Simulation summary

With r2SCAN+rVV10 with HSE06 band edges, we obtain for Bi vacancy in BiO(IO3) [Pca21] (in equilibrium with the phases into which the crystal would decompose) a formation energy at the VBM for charge state +2 of 1.92 eV, a formation energy at the VBM for charge state +1 of 2.48 eV, a formation energy at the VBM for charge state 0 of 4.05 eV, a formation energy at the VBM for charge state -1 of 5.55 eV and a formation energy at the VBM for charge state -3 of 7.32 eV. With r2SCAN meta-GGA, we obtain for the (103) tetragonal LaRu₂P₂ surface [I4/mmm] (Ru-terminated, with P beneath) a direction-averaged surface stress (tensile positive) of 1.5 N/m. With DD-RSH-CAM, we obtain for v_Te in monoclinic ordered ZnTe₀.₅S₀.₅ [Cm] (Wyckoff site 2a, x = 0.43, y = 0, z = 0.79) (remark: further charges may be stable) a (+2/0) CTL above the VBM of 1.19 eV and a (+2/0) CTL below the CBM of 1.34 eV. Calculations on Zn_Si in alpha-Si₃N₄ (Wyckoff 6c, x = 0.09, y = 0.83, z = 0.29, in the chemical potential limit that most favors the defect) with r2SCAN with HSE06 band edges (remark: further charges may be stable) yield a defect formation energy with EF halfway between the VBM and CBM of 1.96 eV. Calculations on the Rh_Ta + Ta_Rh antisite pair in orthorhombic TaRhGe [Pnma] (charge: 0) with r2SCAN meta-GGA yield a swap energy ΔE_swap for two nearby atoms of 2.24 eV. With r2SCAN meta-GGA, we obtain for the (110) surface of MoZn7 [Fm-3m] (ending in half a plane of Zn over MoZn3) a surface energy σ of 1.36 J/m2. Calculations on CaMo2O4 [Fd-3m] with r2SCAN+U yield a cell volume per atom of 13.7 Å^3/atom. Calculations on Se on Cd's site in Cd4Te3Se [R3m] (site 3a at 0 0 0.74) with r2SCAN+rVV10 with HSE06 band edges (remark: further charges may be stable) yield an unpaired-electron count n_unp at a net charge of +1 of 1 and an unpaired-electron count n_unp at a net charge of 0 of 0.00. Calculations on O vacancy in gamma-Ca2SiO4 [Pnma] (site 8d at 0.16 0.56 0.3) with r2SCAN with HSE06 band edges (remark: further charges may be stable) yield an unpaired-electron count n_unp at a net charge of +2 of 0.00, an unpaired-electron count n_unp at a net charge of +1 of 1 and an unpaired-electron count n_unp at a net charge of 0 of 0.00. Calculations on the (110) tetragonal ordered Ba₀.₇₅Sr₀.₂₅F₂ surface [I4/mmm] (Ba₂F₄-terminated, with BaSrF₄ beneath, from the bulk band edges) with r2SCAN meta-GGA yield a conduction band minimum below the vacuum level of -0.32 eV. With r2SCAN+rVV10, we obtain for the (001) surface of AgCuCdSnSe4 [I-4] (ending in half a plane of Se over CuSn) a work function of 5.53 eV. With r2SCAN meta-GGA, we obtain for the dilute limit of As doping in pyrite-type SiP₂ [Pa3̄] (remark: it replaces P; with a chemical potential of -0.07 eV for the replaced atom) a heat of solution ΔH_sol from the pure element of 0.35 eV. Experiment gives CdTe (F-43m) a defect level below the conduction band of 13.71 meV (for F, donor, Te site, tentative assignment, photoluminescence). Calculations on F on Te's site in CdTe [P6422] with HSE06 hybrid DFT yield a (+1/0) CTL above the VBM of 0.92 eV and a (+1/0) CTL below the CBM of 0.00 eV. With r2SCAN meta-GGA, we obtain for tetragonal Gd₂BiO₂ [I4/mmm] a density of states at the Fermi energy including spin-orbit interaction of 0.14 per eV per atom. Calculations on Clᵢ migration in ordered zincblende In₀.₅Ga₀.₅As (charge state -1) with HSE06 hybrid DFT (remark: The lowest form's or the saddle's largest moves, in the smaller cell and then in HSE06, add up to over 0.8 Å, so HSE06's value is less sure; not checked against measurements) yield a hopping barrier within the (0 0 1) plane of 0.54 eV. With r2SCAN meta-GGA, we obtain for the (100) tetragonal Sr₃YMg₄ surface [P4/mmm] (terminated by half a layer of Mg, with Sr₃Y beneath) a work function of 3.12 eV. Calculations on the random-alloy phase of RuAlSc (Sc content 50%) [Pm3̄m] with r2SCAN meta-GGA yield a cell volume per atom of 14.8 Å^3/atom. With r2SCAN with HSE06 band edges, we obtain for Mn on Ge's site in chalcopyrite CdGeP2 [I-42d] a (0/-1) CTL above the VBM of 0.66 eV, a (0/-1) CTL below the CBM of 1.01 eV, a (-1/-2) CTL above the VBM of 1.06 eV and a (-1/-2) CTL below the CBM of 0.60 eV. With HSE06 hybrid DFT, we obtain for interstitial P in CaCuP [P63/mmc] (remark: further charges may be stable) a (0/-1) CTL above the VBM of 0.01 eV and a (0/-1) CTL below the CBM of 0.40 eV. Calculations on the (10-10) surface of La5Sb3 [P63/mcm] (ending in LaSb over La and, on the other side, ending in La over La and Sb) with r2SCAN+rVV10 yield a γ_avg of 0.98 J/m2 and a mean tensile surface stress averaged over in-plane directions of 0.5 N/m. Calculations on neutral v_Ru in cubic Mn₂RuSi [F4̄3m] (Ru-rich) with r2SCAN meta-GGA yield a formation energy of 0.71 eV. With r2SCAN meta-GGA, we obtain for the (001) orthorhombic ErIrGa surface [Pnma] (Er-terminated, with Ir beneath) a displacement of surface erbium atoms away from the middle of the slab of -0.12 Å. Calculations on the (111) surface of In4SbAs3 [P-43m] (ending in half a plane of In over SbAs3) with r2SCAN+rVV10 yield a work function of 4.56 eV. Calculations on the random-alloy phase of W(S₀.₉₃₆O₀.₀₆₄)₂ [R3m] with r2SCAN+rVV10 yield a cell volume per atom of 17.9 Å^3/atom.